First-principles data

In on Ti's site in amorphous Ru50Ti50 (mean over sites) was studied in RPBE on r2SCAN geometries (remark: the same calculation in r2SCAN missed its lab check; a learned potential made the glass; only 1 site gave a value; sites were chosen for an easy hop of the host's atom), where its activation energy offset from titanium self-diffusion by vacancy hopping (migration energy difference minus vacancy binding energy) equals 0.03 eV. Within PBEsol on r2SCAN geometries, Au at an Ti site in a-Ru50Ti50 (mean over sites) (remark: the same calculation in r2SCAN missed its lab check; a learned potential made the glass; only 1 site gave a value; sites were chosen for an easy hop of the host's atom) is found to have an activation energy offset from titanium self-diffusion by vacancy hopping (migration energy difference minus vacancy binding energy) of -0.14 eV.